H2O adsorbed on a full inhibitor layer of N,N-dimethylaniline (bound by PhNMe2 → C8H10N* + ½ H2; 2.0 per nm²) on clean W(110) surface (lateral cell area: 1.48 nm²) was studied in r²SCAN+rVV10, where its change in the cell's dipole moment on adsorption (positive if its positive end points outward) equals -0.05 e Å, its change in work function on adsorption equals 0.05 eV, its zero-point correction to the adsorption energy equals 0.04 eV and its harmonic entropy of adsorption (250 °C, 1 bar) equals -100 J/(mol K). The reaction Mo(NMe2)3* + H2 → MoH(NMe2)2* + HNMe2 on Si(100)-(2×1), with one H on each dimer atom, carrying the product of Si-H* + Mo(NMe2)4 → Si-Mo(NMe2)3* + HNMe2 (lateral cell area: 1.18 nm²) was studied in r²SCAN+rVV10 (remark: not checked against measurements; the precursor's own reaction is doubtful), where its reaction energy (from the separated reactants to the adsorbed products) equals 0.14 eV, its reaction energy (from the separated reactants to the separated products) equals 0.79 eV and its desorption energy of the gaseous product equals 0.66 eV. Bis(ethylcyclopentadienyl)ruthenium adsorbed on a full inhibitor layer of phenylphosphonic acid (bound by PhPO3H2 → PC6H6O3* + ½ H2; 1.9 per nm²), less one molecule per cell, on clean Ru(0001) surface (lateral cell area: 1.57 nm²) was studied in optB88-vdW//r²SCAN+rVV10 (remark: not checked against measurements), where its molecular adsorption energy (negative if bound) equals -1.30 eV. Within transition-state theory on rev-vdW-DF2//r²SCAN+rVV10, the reaction Ru(C6H6)* + H2 → RuH(C6H6·H)* on hydroxylated monoclinic ZrO2(-111), with 4.5 bridging OH per nm², carrying the product of Ru(C6H6)(chd) → Ru(C6H6)* + chd (1.33 nm² supercell, gas pressure 10 Pa) (remark: not checked against measurements; a lower path may exist; with estimated vibrations) is found to have a Arrhenius activation energy of the reaction from the adsorbed state (250 °C) of 0.47 eV, a log10 of the rate constant of the reaction from the adsorbed state in s⁻¹ (250 °C) of 7.4 and a log10 of the forward rate per site in s⁻¹, ignoring the reverse reaction (250 °C) of -1.1. Within transition-state theory on rev-vdW-DF2//r²SCAN+rVV10, the reaction [C4H7O]* + Ru(tmm)(CO)3 → [C4H7O]Ru(tmm)(CO)2* + CO (Ru(tmm)(CO)3 = tricarbonyl(trimethylenemethane)ruthenium) at a full inhibitor layer of butanal (bound by butanal → C4H7O* + ½ H2; 5.4 per nm²) on clean Pt(111) surface (1.67 nm² supercell, gas pressure 10 Pa) (remark: not checked against measurements; from a constrained structure, not a true saddle; the final products' energy is unknown; the reference layer relaxed to a lower form; with estimated vibrations) is found to have a log10 of the net rate per site in s⁻¹, ignoring competing reactions (150 °C) of -52.6, a log10 of the net rate per site in s⁻¹, ignoring competing reactions (250 °C) of -42.9 and a log10 of the net rate per site in s⁻¹, ignoring competing reactions (350 °C) of -36.3. Within HSE06-D3(BJ)//r²SCAN+rVV10, the reaction O-H* + Mo(PhEt)2 → O-Mo(PhEt)(PhEt·H)* (Mo(PhEt)2 = bis(ethylbenzene)molybdenum) on amorphous SiO<sub>2</sub> dried to 1.4 free OH per nm², with strained Si atoms exposed (lateral cell area: 1.45 nm²) (remark: not checked against measurements; one patch of a glass that a learned potential made; the slab has a lower form) is found to have a reaction energy (from the separated reactants to the adsorbed products) of -0.51 eV. The reaction C6H9* + H2 → hexyne + H* at a full inhibitor layer of 3-hexyne (bound by hexyne → C6H9* + ½ H2; 3.4 per nm²) on clean Co(0001) surface (1.47 nm² supercell, gas pressure 10 Pa) was studied in transition-state theory on rev-vdW-DF2//r²SCAN+rVV10 (remark: r2SCAN+rVV10 missed its lab check on layers' densities and losses; a higher saddle may lie on the way; a lower path may exist), where its log10 of the rate constant of the reaction from the adsorbed state in s⁻¹ (250 °C) equals 11.7, its log10 of the reverse rate constant in s⁻¹ (250 °C) equals 9.6 and its log10 of the reaction probability per collision (250 °C) equals -5.8. An inhibitor layer of 1-octanethiol (bound by OctSH + OH* → C8H17S* + H2O) on amorphous HfO<sub>2</sub> with 6.7 OH/nm² (1.19 nm² surface unit cell, packing density 0.8 molecules/nm²) was studied in r²SCAN+rVV10 (remark: one patch of a glass that a learned potential made), where its mean length of the S-Hf bonds to the surface equals 2.68 Å, its mean Bader charge of a molecule's largest adsorbed fragment equals -0.62 e and its change in the cell's dipole moment from the uninhibited surface (positive if its positive end points outward) equals -0.12 e Å. Within transition-state theory on r²SCAN+rVV10, the reaction C4H9S* → C4H8 + S* + H* at a full inhibitor layer of butanethiol (bound by BuSH → C4H9S* + ½ H2; 5.0 per nm²) on Mo(110), with half a layer of O in threefold hollows (2×1) (1.82 nm² cell) (remark: this method missed its lab check on layers' densities and losses; with estimated vibrations) is found to have a Arrhenius activation energy of the forward reaction (250 °C) of 1.37 eV, a log10 of the prefactor of the forward reaction in s⁻¹ (250 °C) of 13.1, a log10 of the rate constant of the forward reaction in s⁻¹ (250 °C) of -0.1, a log10 of the reverse rate constant in s⁻¹ (250 °C) of 2.3, a Arrhenius activation energy of desorption of the gaseous product (250 °C) of 0.71 eV and a log10 of the prefactor of desorption of the gaseous product in s⁻¹ (250 °C) of 17.6. H2O adsorbed on a full inhibitor layer of pyridine (bound by pyridine → C5H4N* + H*; 3.8 per nm²) on bare TiSi<sub>2</sub>(001) in the C54 phase (lateral cell area: 1.57 nm²) was studied in transition-state theory on r²SCAN+rVV10 (remark: this method missed its lab check on layers' densities and losses; the slab has a lower form), where its Arrhenius activation energy of molecular desorption (250 °C) equals 0.34 eV, its log10 of the prefactor of molecular desorption in s⁻¹ (250 °C) equals 16.3, its log10 of the rate constant of molecular desorption in s⁻¹ (150 °C) equals 12.2 and its log10 of the rate constant of molecular desorption in s⁻¹ (250 °C) equals 13.0. Within transition-state theory on r²SCAN+rVV10, the reaction [C5H7O2]* + MoCl5 → Cl* + [C5H7O2]MoCl4* at a full inhibitor layer of acetylacetone (enol) (bound by Hacac + OH* → C5H7O2* + H2O; 2.5 per nm²) on OH-terminated disordered RuO<sub>2</sub> layer on Ru(0001) at 3.8 OH/nm², modelling native ruthenium oxide (1.57 nm² supercell, gas pressure 10 Pa) (remark: not checked against measurements; from a constrained structure, not a true saddle; one patch of a glass that a learned potential made; the top may be a constrained point on the way into the layer; with estimated vibrations) is found to have a log10 of the prefactor of the reaction from the adsorbed state in s⁻¹ (400 °C) of 13.2 and a log10 of the rate constant of the reaction from the adsorbed state in s⁻¹ (400 °C) of -1.4. The reaction Mo(PhEt)(PhEt·H)* + H2 → MoH(PhEt)* + PhEt·H2 on amorphous Al2O3 with 7.2 OH per nm², carrying the product of O-H* + Mo(PhEt)2 → O-Mo(PhEt)(PhEt·H)* (2.22 nm² cell, gas at 10 Pa) was studied in transition-state theory on HSE06-D3(BJ)//r²SCAN+rVV10 (remark: not checked against measurements; a lower path may exist; a spin crossing wasn't calculated; a structure isn't fully relaxed; an unconfirmed saddle; its electronic state is in doubt; one patch of a glass that a learned potential made; the saddle may be that of another motion; the slab has a lower form; with estimated vibrations), where its Arrhenius activation energy of the reaction from the adsorbed state (250 °C) equals 1.35 eV, its log10 of the rate constant of the reaction from the adsorbed state in s⁻¹ (250 °C) equals -1.1, its log10 of the reverse rate constant in s⁻¹ (250 °C) equals 9.7 and its log10 of the reaction probability per collision (250 °C) equals -14.1. The reaction HfCp(NMe2)3 → Hf(C5H5)(NMe2)2* + NMe2* (HfCp(NMe2)3 = (cyclopentadienyl)tris(dimethylamido)hafnium) at a full inhibitor layer of thiophene (bound by thiophene → C4H3S* + ½ H2; 4.7 per nm²) on clean Cu(111) surface (lateral cell area: 1.48 nm²) was studied in optB88-vdW//r²SCAN+rVV10 (remark: not checked against measurements; from a constrained structure, not a true saddle; the inhibitors move aside, over an unknown barrier), where its transition-state energy (relative to the separated reactants) equals 2.77 eV, its activation barrier (from the adsorbed state) equals 3.59 eV and its shift of the transition-state energy by the inhibitor (inhibited less uninhibited surface, each at its best site) equals 3.16 eV. Within transition-state theory on r²SCAN+rVV10, the reaction O-H* + Ru(tmm)(CO)3 → O-Ru(CO)3(tmm·H)* (Ru(tmm)(CO)3 = tricarbonyl(trimethylenemethane)ruthenium) at a full inhibitor layer of aniline (bound by aniline + OH* → C6H6N* + H2O; 4.3 per nm²), less one molecule per cell, on amorphous InGaZnO<sub>4</sub> with 6.9 OH/nm² (1.16 nm² supercell, gas pressure 10 Pa) (remark: not checked against measurements; one patch of a glass that a learned potential made; the slab has a lower form; with estimated vibrations) is found to have a Arrhenius activation energy of the reaction from the adsorbed state (250 °C) of 2.06 eV, a log10 of the prefactor of the reaction from the adsorbed state in s⁻¹ (250 °C) of 12.9, a log10 of the rate constant of the reaction from the adsorbed state in s⁻¹ (250 °C) of -7.0 and a log10 of the forward rate per site in s⁻¹, ignoring the reverse reaction (250 °C) of -14.7. Within optB88-vdW//r²SCAN+rVV10, the reaction MoO2Cl2 → MoO2Cl* + Cl* at a full inhibitor layer of butanethiol (bound by BuSH → C4H9S* + H*; 4.4 per nm²), less one molecule per cell, on unpassivated (010)-oriented NiSi (Pnma axes, with b the smallest lattice constant) (lateral cell area: 1.13 nm²) (remark: not checked against measurements; from a constrained structure, not a true saddle; the reference layer relaxed to a lower form; the slab has a lower form; the top may be a constrained point on the way into the layer) is found to have a transition-state energy (relative to the separated reactants) of -0.53 eV and a shift of the transition-state energy by the inhibitor (inhibited less uninhibited surface, each at its best site) of 1.29 eV. (1,3-cyclohexadiene)(p-cymene)ruthenium adsorbed on a full inhibitor layer of bis(dimethylamino)dimethylsilane (bound by SiMe2(NMe2)2 → SiC4H12N* + C2H6N*; 1.1 per nm²) on pristine TiN(100) (lateral cell area: 1.78 nm²) was studied in transition-state theory on optB88-vdW//r²SCAN+rVV10 (remark: not checked against measurements; with estimated vibrations), where its Arrhenius activation energy of molecular desorption (250 °C) equals 0.90 eV, its log10 of the rate constant of molecular desorption in s⁻¹ (150 °C) equals 8.1, its log10 of the rate constant of molecular desorption in s⁻¹ (250 °C) equals 10.2 and its log10 of the rate constant of molecular desorption in s⁻¹ (350 °C) equals 11.6. H2 adsorbed on AlN(0001), with NH2 on three in four of the top Al atoms and NH3 on the rest, carrying the product of N-H* + MoO2(acac)2 → N-MoO(OH)(acac)2* (lateral cell area: 1.00 nm²) was studied in r²SCAN+rVV10 (remark: the polar slab has an unscreened field; the precursor's own reaction is doubtful; the reference surface relaxed to a lower form), where its shortest distance from the molecule's H to the surface's O equals 2.39 Å and its net Bader charge of the adsorbed molecule equals 0.00 e. Within transition-state theory on HSE06-D3(BJ)//r²SCAN+rVV10, the reaction [C2H3O2]* + MoCp2H2 → H* + [C2H3O2]MoH(C5H5)2 (MoCp2H2 = bis(cyclopentadienyl)dihydridomolybdenum) at a full inhibitor layer of acetic acid (bound by AcOH + NH2* → C2H3O2* + NH3; 4.3 per nm²) on amorphous Si<sub>3</sub>N<sub>4</sub> surface with 4.3 NH<sub>2</sub> nm⁻² and 4.3 NH nm⁻² (1.16 nm² supercell, gas pressure 10 Pa) (remark: not checked against measurements; its edge-sharing tetrahedra may be unusually reactive; one patch of a glass that a learned potential made; the slab has a lower form; with estimated vibrations) is found to have a log10 of the net rate per site in s⁻¹, ignoring competing reactions (150 °C) of -30.4, a log10 of the net rate per site in s⁻¹, ignoring competing reactions (250 °C) of -24.9 and a log10 of the net rate per site in s⁻¹, ignoring competing reactions (350 °C) of -21.1. The initial uptake of tricarbonyl(trimethylenemethane)ruthenium with no inhibitor on (100)-oriented Si substrate (2×1, every dimer atom bonded to one Cl) relative to an amorphous SiO<sub>2</sub> substrate (4.1 OH/nm²) (P<sub>prec</sub> = 10 Pa) was studied in transition-state theory on rev-vdW-DF2//r²SCAN+rVV10 (no better than guessing on published processes) (remark: this method missed its lab check on sticking probabilities; first steps on ideal surfaces, not a film's selectivity; one patch of a glass that a learned potential made; the limits are for a further step that takes 1 s or no time; the reference surface relaxed to a lower form; the slab has a lower form; this approach missed its lab check on selectivity), where its lower limit of log10 of the uptake rate on Cl-terminated Si over that on SiO2 (250 °C) equals -10.6, its lower limit of log10 of the uptake rate on Cl-terminated Si over that on SiO2 (350 °C) equals -8.4, its upper limit of log10 of the uptake rate on Cl-terminated Si over that on SiO2 (250 °C) equals -8.2 and its upper limit of log10 of the uptake rate on Cl-terminated Si over that on SiO2 (350 °C) equals -4.4. Within r²SCAN+rVV10, the reaction Ta(NMe2)5 → Ta(NMe2)4* + NMe2* (Ta(NMe2)5 = pentakis(dimethylamido)tantalum) at a full inhibitor layer of bis(dimethylamino)dimethylsilane (bound by SiMe2(NMe2)2 → SiC4H12N* + C2H6N*; 1.3 per nm²) on bare cubic TaN(100), distorted (1.54 nm² cell) (remark: not checked against measurements; a product has no bond to the surface, and might desorb; its electronic state is in doubt; the ideal slab's distortion is peculiar to this cell) is found to have a reaction energy (from the separated reactants to the adsorbed products) of -0.42 eV. Within transition-state theory on rev-vdW-DF2//r²SCAN+rVV10, the reaction Ru(tmm)(CO)3 → C7H5O3Ru* + H* (by C-H scission; Ru(tmm)(CO)3 = tricarbonyl(trimethylenemethane)ruthenium) at a full inhibitor layer of (dimethylamino)trimethylsilane (bound by SiMe3(NMe2) → SiC5H14N* + ½ H2; 2.0 per nm²), less one molecule per cell, on bare Rh(111) (0.99 nm² cell, gas at 10 Pa) (remark: not checked against measurements; its electronic state is in doubt; r2SCAN+rVV10's magnetism here may be an artefact; with estimated vibrations) is found to have a log10 of the reverse rate constant in s⁻¹ (250 °C) of 7.0 and a log10 of the reaction probability per collision (250 °C) of 0.0. The reaction Ru(PhEt)(Et-chd) → Ru(PhEt)* + Et-chd (with further changes of bonds; Ru(PhEt)(Et-chd) = (1-ethyl-1,4-cyclohexadiene)(ethylbenzene)ruthenium) on OH-terminated 4H-SiC(0001) (one OH per surface Si atom) (0.98 nm² supercell, gas pressure 10 Pa) was studied in transition-state theory on r²SCAN+rVV10 (remark: this method missed its lab check on sticking probabilities; a lower path may exist; crowded by its periodic images; from a constrained structure, not a true saddle; on the hexagonally stacked one of this polytype's two terraces; other bonds change too; with estimated vibrations), where its log10 of the net rate per site in s⁻¹, ignoring competing reactions (150 °C) equals -23.8, its log10 of the net rate per site in s⁻¹, ignoring competing reactions (250 °C) equals -19.6, its log10 of the net rate per site in s⁻¹, ignoring competing reactions (350 °C) equals -16.6 and its log10 of the net rate per site in s⁻¹, ignoring competing reactions (450 °C) equals -14.5. The reaction O-H* + Ru(EtCp)2 → O-Ru(EtCp)* + EtCpH (Ru(EtCp)2 = bis(ethylcyclopentadienyl)ruthenium) at a full inhibitor layer of aniline (bound by aniline + OH* → C6H6N* + H2O; 4.9 per nm²), less one molecule per cell, on (0001) facet of wurtzite-type ZnO bearing 5.6 bridging hydroxyl (OH) groups per square nanometer (1.44 nm² supercell, gas pressure 10 Pa) was studied in transition-state theory on optB88-vdW//r²SCAN+rVV10 (remark: not checked against measurements; from a constrained structure, not a true saddle; the final products' energy is unknown; the polar slab has an unscreened field; with estimated vibrations), where its log10 of the net rate per site in s⁻¹, ignoring competing reactions (150 °C) equals -57.5, its log10 of the net rate per site in s⁻¹, ignoring competing reactions (250 °C) equals -46.8 and its log10 of the net rate per site in s⁻¹, ignoring competing reactions (350 °C) equals -39.5. Within r²SCAN+rVV10, the reaction MoCl5 → MoCl4* + Cl* at a full inhibitor layer of 3-hexyne (bound by hexyne + H* → C6H11*; 2.7 per nm²), less one molecule per cell, on amorphous WO3 with 4.1 OH per nm² (a model of tungsten's native oxide) (1.46 nm² cell) (remark: one patch of a glass that a learned potential made) is found to have a reacting Mo-O distance at the transition state of 2.86 Å, a reacting Cl-W distance at the transition state of 4.99 Å, a reacting Mo-Cl distance at the transition state of 2.30 Å and a reacting O-W distance at the transition state of 1.72 Å. Within rev-vdW-DF2//r²SCAN+rVV10, the reaction Ge-H* + MoOCl4 → Ge-MoOCl3* + HCl on Si0.5Ge0.5(100)-(2×1), with one H on each dimer atom (1.22 nm² cell) (remark: r2SCAN+rVV10 missed its lab check on barriers; an electron probably moves on adsorption; one random arrangement of the alloy) is found to have an activation barrier (from the adsorbed state) of 0.87 eV. Within transition-state theory on optB88-vdW//r²SCAN+rVV10, the reaction Hf(NMe2)4 → Hf(NMe2)3* + NMe2* (Hf(NMe2)4 = tetrakis(dimethylamido)hafnium) at a full inhibitor layer of pyridine (bound by pyridine → C5H4N* + H*; 2.0 per nm²) on amorphous MoO3 with 4.1 OH per nm² (a model of molybdenum's native oxide) (1.46 nm² cell, gas at 10 Pa) (remark: not checked against measurements; a surface atom is drawn up, over an unknown barrier; from a constrained structure, not a true saddle; its electronic state is in doubt; one patch of a glass that a learned potential made; with estimated vibrations) is found to have a log10 of the rate constant of the reaction from the adsorbed state in s⁻¹ (250 °C) of 9.0. Within transition-state theory on HSE06-D3(BJ)//r²SCAN+rVV10, the reaction Ge-H* + MoF6 → Ge-MoF5* + HF on H-terminated Ge(100)-(2×1), one H per surface dimer atom (1.28 nm² supercell, gas pressure 10 Pa) (remark: r2SCAN+rVV10 missed its lab check on sticking probabilities; an electron probably moves on adsorption; its electronic state is in doubt; the path was followed in a higher electronic state; with estimated vibrations) is found to have a log10 of the net rate per site in s⁻¹, ignoring competing reactions (150 °C) of -10.1, a log10 of the net rate per site in s⁻¹, ignoring competing reactions (250 °C) of -8.1, a log10 of the net rate per site in s⁻¹, ignoring competing reactions (350 °C) of -6.7 and a log10 of the net rate per site in s⁻¹, ignoring competing reactions (450 °C) of -5.7.